First-principles data

monoclinic InIBr2 [C2/m] was studied in optB86b-vdW, where its formation energy from the elements equals -0.6 eV per atom.

trigonal MnFeF5 [P321] was studied in r²SCAN+U, where its formation energy from the elements equals -2.7 eV per atom.

Within r²SCAN+U+rVV10, tetragonal Cs3FeCl2F4 [P4/mmm] is found to have a formation energy from the elements of -2.6 eV per atom.

Within r2SCAN, LaNiGa2 [Cmmm] is found to have a formation energy from the elements of -0.7 eV per atom.

Within r²SCAN+U, cubic Co4OCl6 [F-43m] is found to have a formation energy from the elements of -1.0 eV per atom.

KCuThTe3 [Cmcm] was studied in r²SCAN+rVV10, where its formation energy from the elements equals -1.1 eV per atom.

tetragonal CuBeP [P4/nmm] was studied in r2SCAN, where its formation energy from the elements equals -0.1 eV per atom.

Cs2BiF6 [Fm-3m] was studied in r2SCAN, where its formation energy from the elements equals -2.6 eV per atom.

Within r2SCAN, Y3Mg2CoSi3 [Amm2] is found to have a formation energy from the elements of -0.6 eV per atom.

Within r2SCAN, Cs2SiN2 [Ibam] is found to have a formation energy from the elements of -0.6 eV per atom.

Cs2CrCl4 [Cmce] was studied in PBE+U, where its formation energy from the elements equals -1.9 eV per atom.

Within r²SCAN+rVV10, trigonal BaCdHf2Se6 [P-31m] is found to have a formation energy from the elements of -1.5 eV per atom.

Within r2SCAN, tetragonal LiRhSiO4 [P4122] is found to have a formation energy from the elements of -2.1 eV per atom.

Within r2SCAN, hexagonal YAuGe [P63mc] is found to have a formation energy from the elements of -0.9 eV per atom.

Within r²SCAN+rVV10, triclinic WSe3Br6 [P-1] is found to have a formation energy from the elements of -0.4 eV per atom.

YPtSn [P-62m] was studied in PBE, where its formation energy from the elements equals -1.1 eV per atom.

cubic SrMgSn [F-43m] was studied in r2SCAN, where its formation energy from the elements equals -0.5 eV per atom.

cubic Ba2MgF6 [Fm-3m] was studied in r²SCAN0, where its formation energy from the elements equals -4.1 eV per atom.

layered perovskite Na2La2Ti3O10 was studied in PBE, where its formation energy from the elements equals -3.0 eV per atom.

Within HSE06, monoclinic LiSbS2 [C2/c] is found to have a formation energy from the elements of -0.7 eV per atom.

triclinic LiMn2Br2Cl4 [P1] was studied in r²SCAN+rVV10, where its formation energy from the elements equals -1.5 eV per atom.

Within PBE, Ta2GeC [P63/mmc] is found to have a formation energy from the elements of -0.5 eV per atom.

tetragonal YNi2B2 [I4/mmm] was studied in r2SCAN, where its formation energy from the elements equals -0.5 eV per atom.

Within r2SCAN, orthorhombic Li2MnH4 [Pbam] is found to have a formation energy from the elements of -0.3 eV per atom.

scheelite-type NaReO4 was studied in HSE06, where its formation energy from the elements equals -1.8 eV per atom. When NaReO4 (I41/a) is measured, the formation enthalpy is -1042 kJ/mol (298.15 K).

rhombohedral Sr2NCl [R-3m] was studied in r²SCAN+rVV10, where its formation energy from the elements equals -1.8 eV per atom.

Within PBE, tetragonal Mg2Ir [I4/mmm] is found to have a formation energy from the elements of -0.3 eV per atom.

monoclinic Na3Co2Fe2O8 [P2/m] was studied in r²SCAN+U, where its formation energy from the elements equals -1.5 eV per atom.

tetragonal KLa(CO3)2 [P-421m] was studied in r2SCAN, where its formation energy from the elements equals -2.2 eV per atom.

Within r2SCAN, monoclinic Li5Ni3O8 [Cm] is found to have a formation energy from the elements of -1.6 eV per atom.

Within r2SCAN, PbGe2O6 [P312] is found to have a formation energy from the elements of -1.3 eV per atom.

hexagonal MgNiB [P6222] was studied in r2SCAN, where its formation energy from the elements equals -0.2 eV per atom.